DFT results

GGA-PBE gives BaCaAl7Ga (space group P2) (+1% biaxial strain in the (010) plane) an energy relative to the unstrained cell of 1.280 meV/atom and a mean in-plane stress, positive in tension of 0.900 GPa.

CHGNet 0.3.0+D3(BJ) (machine-learned potential) gives a free-standing 2D crystal of ordered Hf$_{0.5}$Zr$_{0.5}$Se$_2$ (uniaxial ε = -3% along the shortest lattice translation) an energy relative to the unstrained cell of 2.746 meV/atom and a uniaxial stress, positive in tension of -0.757 N/m.